First-principles data

- CdAlAsSe (space group Pca2_1): r²SCAN formation energy from the elements -0.70 eV per atom
- Ba8Pt5 (space group Amm2): r²SCAN formation energy from the elements -0.73 eV per atom
- Na5Ge2 (space group R-3m): r2SCAN+rVV10 formation energy from the elements -0.10 eV per atom
- PtAu2Sn4 (space group C2/m): r2SCAN+rVV10 formation energy from the elements -0.27 eV per atom
- Cu2MgGeTe4 (space group I-4): r²SCAN formation energy from the elements -0.33 eV per atom
- ilmenite-type ZnMnO3: r²SCAN formation energy from the elements -1.89 eV per atom
- arsenopyrite-type RuSbS: r2SCAN+rVV10 formation energy from the elements -0.55 eV per atom
- orthorhombic CrVO4 (space group Cmcm): r²SCAN formation energy from the elements -2.50 eV per atom
- Th4ZnGa3 (space group Imm2): r²SCAN formation energy from the elements -0.50 eV per atom
- ZrTa5C6 (space group C2/m): r²SCAN formation energy from the elements -0.75 eV per atom
- Ti5Sn3O (space group P63/mcm): r²SCAN formation energy from the elements -0.92 eV per atom
- Zn2SiO4 (space group Pbca): r²SCAN formation energy from the elements -2.22 eV per atom [measured: Zn2SiO4 (R-3): formation enthalpy -1636.7 kJ/mol (298 K)]
- low-cristobalite GaPO4: r²SCAN formation energy from the elements -2.29 eV per atom [measured: GaPO4 (trigonal, P3121): formation enthalpy -1413 kJ/mol]
- WNi2 (space group Immm): r²SCAN formation energy from the elements -0.04 eV per atom
- Al2Te4O11 (space group P2_1/c): r2SCANh formation energy from the elements -1.72 eV per atom
- KPt2S3 (space group R-3m): r²SCAN formation energy from the elements -0.81 eV per atom
- ThNiGe3 (space group P2/m): r²SCAN formation energy from the elements -0.58 eV per atom
- Y2Ni2Hg (space group Immm): r²SCAN formation energy from the elements -0.43 eV per atom
- brownmillerite Sr2In2O5: r2SCANh formation energy from the elements -2.36 eV per atom
- Ho4PtCu3 (space group Pm): r²SCAN formation energy from the elements -0.59 eV per atom
- CuGaSnS4 (space group I-4): r2SCANh formation energy from the elements -0.61 eV per atom
- Li4TaO5 (space group C2/m): r2SCAN+rVV10 formation energy from the elements -2.42 eV per atom
- CuCd2GaS4 (space group Cm): r²SCAN formation energy from the elements -0.68 eV per atom
- SrGa2B2O7 (space group Cmcm): r2SCANh formation energy from the elements -2.59 eV per atom
- Sr3AlSb3 (space group Cmce): r2SCAN+rVV10 formation energy from the elements -1.07 eV per atom
- CdIn4As4Se (space group R3m): r²SCAN formation energy from the elements -0.46 eV per atom
- NaSrHg (space group Pnma): r2SCAN+rVV10 formation energy from the elements -0.34 eV per atom
- Sc4Co3Ru (space group P4/mmm): r²SCAN formation energy from the elements -0.37 eV per atom
- HfNi2ZnAl4 (space group I4/mmm): r²SCAN formation energy from the elements -0.53 eV per atom
- Sr3CdO4 (space group R-3c): r²SCAN formation energy from the elements -2.39 eV per atom
- Nd4As3Te (space group Cmmm): r2SCAN+rVV10 formation energy from the elements -1.81 eV per atom
- chalcopyrite-ordered GaSb0.5As0.5: r2SCAN+rVV10 formation energy from the elements -0.31 eV per atom